Q: What does HSE06 give for BeB$_{12}$N$_2$ [R-3m]?
A: The theoretical band gap E$_g$ is 3.80 eV.

Task: estimate the r²SCAN+rVV10 result for Zn3Sb2 [C2/c] (no spin).
Answer: theoretical band gap E$_g$ 0.00 eV

Q: What does r²SCAN+rVV10 give for NbFeNiAs [P2$_1$/m]?
A: The theoretical band gap E$_g$ is 0.00 eV.

Task: estimate the r²SCAN+rVV10 result for TiSiOF$_6$ [P2$_1$].
Answer: theoretical band gap E$_g$ 4.42 eV

Q: What does HSE06 give for NiFe$_2$SiO$_6$ [P2$_1$/c]?
A: The theoretical band gap E$_g$ is 3.59 eV.

Task: estimate the r2SCAN result for YRh(BO$_3$)$_2$ [P-3].
Answer: theoretical band gap E$_g$ 2.32 eV

Task: estimate the HSE06 result for Zn$_7$Be$_7$Se$_{10}$S$_4$ [P3].
Answer: theoretical band gap E$_g$ 3.81 eV

Task: estimate the HSE06 result for Bi$_2$Pa$_2$NpHfO$_{12}$ [Pm].
Answer: theoretical band gap E$_g$ 3.29 eV